1. pristine tungsten (110) substrate, surface W atom (bonded to 10 W, and to N of the adsorbate; level with the adsorbate-free surface's top heavy atom) beside intact adsorbed trisilylamine, coverage 0.88 per nm²: RPBE ΔSCF on r²SCAN+rVV10 geometries (remark: its lab check passed, but had no case like this; partly dissociated, with a bond stretched by over 18%; at best metastable, as a reacted form is lower) binding energy E$_b$ of the tungsten 4f7/2 level with respect to the Fermi energy after calibration to one experimental line 31.30 eV, W 4f7/2 binding energy shift relative to the substrate peak -0.09 eV